[HSE06 + spin-orbit coupling] tetragonal AgGaTe2 (space group #115): intrinsic carrier conc. (T = 300 K) = 2.5e+15 cm^-3, intrinsic carrier conc. (T = 600 K) = 2.6e+17 cm^-3, intrinsic carrier conc. (T = 900 K) = 2.1e+18 cm^-3
[r²SCAN + spin-orbit coupling] monoclinic BiS2 (space group #12) (remark: The undoped crystal's own electrons and holes change the coefficient by 10 μV/K or more up to 10¹⁸ per cm³ at 900 K, and the second set's often at heavier doping and lower temperature too. Those values hang on the gap, and on giving electrons and holes the same relaxation time. r2SCAN usually makes a gap too narrow. HSE06 gives these bands a gap of 1.47 eV): intrinsic carrier conc. (T = 600 K) = 6e+15 cm^-3, intrinsic carrier conc. (T = 900 K) = 4.1e+17 cm^-3
[HSE06 + spin-orbit coupling] monoclinic MgPTe3 (space group #12): intrinsic carrier conc. (T = 900 K) = 2.2e+16 cm^-3
[HSE] half-Heusler ErNiSb: intrinsic carrier conc. (T = 300 K) = 1e+16 cm^-3, intrinsic carrier conc. (T = 600 K) = 1.6e+18 cm^-3, intrinsic carrier conc. (T = 900 K) = 1.1e+19 cm^-3
[r²SCAN + spin-orbit coupling] hexagonal CaZnGe (space group #194) (remark: The undoped crystal's own electrons and holes change the coefficient by 10 μV/K or more up to 10²⁰ per cm³ at 300 K, up to 10²⁰ at 600 K and up to 10²⁰ at 900 K, and the second set's often at heavier doping and lower temperature too. Those values, of which some even have their sign reversed, hang on the overlap, and on giving electrons and holes the same relaxation time. r2SCAN can close a real gap. HSE06 gives these bands no gap): intrinsic carrier conc. (T = 300 K) = 1.6e+20 cm^-3, intrinsic carrier conc. (T = 600 K) = 2.1e+20 cm^-3, intrinsic carrier conc. (T = 900 K) = 2.7e+20 cm^-3
[HSE06 + spin-orbit coupling] monoclinic Cu2HfSeS2 (space group #12): intrinsic carrier conc. (T = 900 K) = 9.6e+15 cm^-3
[HSE06 + spin-orbit coupling] orthorhombic Hg2ZnS3 (space group #36): intrinsic carrier conc. (T = 900 K) = 1.2e+16 cm^-3
[r²SCAN + spin-orbit coupling] tetragonal Pt2CdZn (space group #123) (remark: The undoped crystal's own electrons and holes change the coefficient by 10 μV/K or more up to 10²¹ per cm³ at 300 K, up to 10²¹ at 600 K and up to 10²¹ at 900 K, and the second set's often at heavier doping and lower temperature too. Those values hang on the overlap, and on giving electrons and holes the same relaxation time): intrinsic carrier conc. (T = 300 K) = 9.1e+21 cm^-3, intrinsic carrier conc. (T = 600 K) = 9.1e+21 cm^-3, intrinsic carrier conc. (T = 900 K) = 9.2e+21 cm^-3
[r²SCAN + spin-orbit coupling] BaLaAgTe2Se (space group Cmcm): intrinsic carrier conc. (T = 600 K) = 3.7e+14 cm^-3, intrinsic carrier conc. (T = 900 K) = 4e+16 cm^-3
[r²SCAN + spin-orbit coupling] Cu2HgSnSe2S2 (space group C2) (remark: The undoped crystal's own electrons and holes change the coefficient by 10 μV/K or more up to 10¹⁹ per cm³ at 300 K, up to 10²⁰ at 600 K and up to 10²⁰ at 900 K, and the second set's often at heavier doping and lower temperature too. Those values, of which some even have their sign reversed, hang on the gap, and on giving electrons and holes the same relaxation time. r2SCAN can close a real gap. HSE06 gives these bands a gap of 0.49 eV): intrinsic carrier conc. (T = 300 K) = 2.6e+18 cm^-3, intrinsic carrier conc. (T = 600 K) = 1e+19 cm^-3, intrinsic carrier conc. (T = 900 K) = 2.7e+19 cm^-3
[r²SCAN + spin-orbit coupling] pyrite-type PtN2: intrinsic carrier conc. (T = 900 K) = 1.4e+16 cm^-3
[r²SCAN + spin-orbit coupling] Cu2ZnSiSe4 (space group Pmn21) (remark: The undoped crystal's own electrons and holes change the coefficient by 10 μV/K or more up to 10¹⁸ per cm³ at 900 K, and the second set's often at heavier doping and lower temperature too. Those values hang on the gap, and on giving electrons and holes the same relaxation time. r2SCAN usually makes a gap too narrow. HSE06 gives these bands a gap of 1.64 eV): intrinsic carrier conc. (T = 600 K) = 3e+15 cm^-3, intrinsic carrier conc. (T = 900 K) = 1.2e+17 cm^-3
[r²SCAN + spin-orbit coupling] Cu2AuSbS4 (space group I-42m) (remark: The undoped crystal's own electrons and holes change the coefficient by 10 μV/K or more up to 10²⁰ per cm³ at 300 K, up to 10²⁰ at 600 K and up to 10²¹ at 900 K, and the second set's often at heavier doping and lower temperature too. Those values hang on the overlap, and on giving electrons and holes the same relaxation time. r2SCAN can close a real gap. HSE06 gives these bands a gap of 0.34 eV): intrinsic carrier conc. (T = 300 K) = 3.6e+19 cm^-3, intrinsic carrier conc. (T = 600 K) = 9.3e+19 cm^-3, intrinsic carrier conc. (T = 900 K) = 2e+20 cm^-3
[HSE06 + spin-orbit coupling] BeSnSb2 (space group I-42d): intrinsic carrier conc. (T = 300 K) = 4e+15 cm^-3, intrinsic carrier conc. (T = 600 K) = 5.3e+17 cm^-3, intrinsic carrier conc. (T = 900 K) = 3.8e+18 cm^-3
[r²SCAN + spin-orbit coupling] tetragonal MgCdSn2As4 (space group #82) (remark: The undoped crystal's own electrons and holes change the coefficient by 10 μV/K or more up to 10¹⁸ per cm³ at 600 K and up to 10¹⁹ at 900 K, and the second set's often at heavier doping and lower temperature too. Those values, of which some even have their sign reversed, hang on the gap, and on giving electrons and holes the same relaxation time. r2SCAN usually makes a gap too narrow. HSE06 gives these bands a gap of 0.80 eV): intrinsic carrier conc. (T = 300 K) = 1.2e+14 cm^-3, intrinsic carrier conc. (T = 600 K) = 5.7e+16 cm^-3, intrinsic carrier conc. (T = 900 K) = 6.3e+17 cm^-3
[r²SCAN + spin-orbit coupling] ScIr3B4 (space group P63/m) (remark: The undoped crystal's own electrons and holes change the coefficient by 10 μV/K or more up to 10²¹ per cm³ at 300 K, up to 10²¹ at 600 K and up to 10²¹ at 900 K, and the second set's often at heavier doping and lower temperature too. Those values hang on the overlap, and on giving electrons and holes the same relaxation time. r2SCAN can close a real gap. HSE06 gives these bands no gap): intrinsic carrier conc. (T = 300 K) = 3.9e+20 cm^-3, intrinsic carrier conc. (T = 600 K) = 5.1e+20 cm^-3, intrinsic carrier conc. (T = 900 K) = 7.1e+20 cm^-3
[HSE06 + spin-orbit coupling] rock-salt PbTe (space group #225): intrinsic carrier conc. (T = 300 K) = 4.2e+16 cm^-3, intrinsic carrier conc. (T = 600 K) = 1.4e+18 cm^-3, intrinsic carrier conc. (T = 900 K) = 7.6e+18 cm^-3
[HSE06 + spin-orbit coupling] orthorhombic MgPd2PtO6 (space group #65): intrinsic carrier conc. (T = 300 K) = 2.8e+16 cm^-3, intrinsic carrier conc. (T = 600 K) = 4.5e+18 cm^-3, intrinsic carrier conc. (T = 900 K) = 3.6e+19 cm^-3
[r²SCAN + spin-orbit coupling] Ba3SrSn2 (space group Ibam) (remark: The undoped crystal's own electrons and holes change the coefficient by 10 μV/K or more up to 10¹⁸ per cm³ at 300 K, up to 10¹⁹ at 600 K and up to 10²⁰ at 900 K, and the second set's often at heavier doping and lower temperature too. Those values hang on the gap, and on giving electrons and holes the same relaxation time. r2SCAN usually makes a gap too narrow. HSE06 gives these bands a gap of 0.28 eV): intrinsic carrier conc. (T = 300 K) = 1.9e+17 cm^-3, intrinsic carrier conc. (T = 600 K) = 5.1e+18 cm^-3, intrinsic carrier conc. (T = 900 K) = 2.6e+19 cm^-3
[HSE06 + spin-orbit coupling] monoclinic Tl3BSe3 (space group #11): intrinsic carrier conc. (T = 600 K) = 1.3e+15 cm^-3, intrinsic carrier conc. (T = 900 K) = 9.5e+16 cm^-3
[HSE06 + spin-orbit coupling] LaTeCl (space group P4/nmm): intrinsic carrier conc. (T = 600 K) = 5.6e+15 cm^-3, intrinsic carrier conc. (T = 900 K) = 2e+17 cm^-3
[r²SCAN + spin-orbit coupling] orthorhombic Cu2MgSiSe2S2 (space group #42): intrinsic carrier conc. (T = 900 K) = 2.5e+15 cm^-3
[HSE06 + spin-orbit coupling] 413 MAX phase AlTi4N3: intrinsic carrier conc. (T = 300 K) = 4.5e+20 cm^-3, intrinsic carrier conc. (T = 600 K) = 5.8e+20 cm^-3, intrinsic carrier conc. (T = 900 K) = 8e+20 cm^-3
[HSE06 + spin-orbit coupling] rhombohedral CaSb2Te4 (space group #166): intrinsic carrier conc. (T = 300 K) = 1.1e+14 cm^-3, intrinsic carrier conc. (T = 600 K) = 8.3e+16 cm^-3, intrinsic carrier conc. (T = 900 K) = 1.2e+18 cm^-3
[r²SCAN + spin-orbit coupling] YbMg2Bi2 (space group P-3m1) (remark: The undoped crystal's own electrons and holes change the coefficient by 10 μV/K or more up to 10²¹ per cm³ at 300 K, up to 10²¹ at 600 K and up to 10²¹ at 900 K, and the second set's often at heavier doping and lower temperature too. Those values, of which some even have their sign reversed, hang on the overlap, and on giving electrons and holes the same relaxation time. r2SCAN can close a real gap; The holes are so heavy that they may hop rather than move in bands, which the calculation assumes): intrinsic carrier conc. (T = 300 K) = 2.4e+20 cm^-3, intrinsic carrier conc. (T = 600 K) = 5.7e+20 cm^-3, intrinsic carrier conc. (T = 900 K) = 9.8e+20 cm^-3
[HSE06 + spin-orbit coupling] tetragonal Ta3Ga2 (space group #127): intrinsic carrier conc. (T = 300 K) = 6.4e+21 cm^-3, intrinsic carrier conc. (T = 600 K) = 6.4e+21 cm^-3, intrinsic carrier conc. (T = 900 K) = 6.4e+21 cm^-3
[r²SCAN + spin-orbit coupling] CaAl2Si2 (space group P-3m1) (remark: The undoped crystal's own electrons and holes change the coefficient by 10 μV/K or more up to 10²⁰ per cm³ at 300 K, up to 10²⁰ at 600 K and up to 10²¹ at 900 K, and the second set's often at heavier doping and lower temperature too. Those values, of which some even have their sign reversed, hang on the overlap, and on giving electrons and holes the same relaxation time. r2SCAN can close a real gap. HSE06 gives these bands no gap): intrinsic carrier conc. (T = 300 K) = 2e+20 cm^-3, intrinsic carrier conc. (T = 600 K) = 2.4e+20 cm^-3, intrinsic carrier conc. (T = 900 K) = 3e+20 cm^-3
[HSE06 + spin-orbit coupling] monoclinic SiAs: intrinsic carrier conc. (T = 900 K) = 1.1e+16 cm^-3
[HSE06 + spin-orbit coupling] Bi4As2S3 (space group P-3m1): intrinsic carrier conc. (T = 300 K) = 2e+18 cm^-3, intrinsic carrier conc. (T = 600 K) = 1.5e+19 cm^-3, intrinsic carrier conc. (T = 900 K) = 4.1e+19 cm^-3
[r²SCAN + spin-orbit coupling] BiZnInS4 (space group Imma) (remark: The undoped crystal's own electrons and holes change the coefficient by 10 μV/K or more up to 10¹⁹ per cm³ at 900 K, and the second set's often at heavier doping and lower temperature too. Those values hang on the gap, and on giving electrons and holes the same relaxation time. r2SCAN usually makes a gap too narrow. HSE06 gives these bands a gap of 1.20 eV): intrinsic carrier conc. (T = 600 K) = 2.8e+16 cm^-3, intrinsic carrier conc. (T = 900 K) = 7e+17 cm^-3
[r²SCAN + spin-orbit coupling] tetragonal Cu3AsSe4 (space group #121) (remark: The undoped crystal's own electrons and holes change the coefficient by 10 μV/K or more up to 10²¹ per cm³ at 300 K, up to 10²¹ at 600 K and up to 10²¹ at 900 K, and the second set's often at heavier doping and lower temperature too. Those values hang on the overlap, and on giving electrons and holes the same relaxation time. r2SCAN can close a real gap. HSE06 gives these bands no gap): intrinsic carrier conc. (T = 300 K) = 6.8e+20 cm^-3, intrinsic carrier conc. (T = 600 K) = 7.7e+20 cm^-3, intrinsic carrier conc. (T = 900 K) = 9.2e+20 cm^-3
[HSE06 + spin-orbit coupling] tetragonal LiBiPd2O4 (space group #129): intrinsic carrier conc. (T = 900 K) = 2.9e+15 cm^-3